Simulation summary

We ran PBEsol ΔSCF on r2SCAN+rVV10 geometries on a surface Zr atom (bonded to 5 O, and to C of the adsorbate; 1.0 Å below the adsorbate-free surface's top heavy atom) beside reacted CF2 (split into CF (on O and Zr) and F (on Zr)) on bare m-ZrO₂(-111) surface (adsorbate coverage of 0.75 per nm²) (remark: its lab check passed, but had no case like this; its calibration, in a metal, may not carry over; other products may be lower; less sure for a transition metal in a compound) and found that its Zr 3d5/2 binding energy (referenced to the vacuum level of the adsorbate-free surface, calibrated to one measured line) is 186.35 eV.